Computed values

Formula, Space group, Theory, Mixing enthalpy with respect to I-42m Cu₂ZnSnSe₄ and I-42m Cu₂ZnGeSe₄ [meV/atom]
SnZn₂Cu₄GeSe₈, Amm2, DFT (PBEsol), 3.139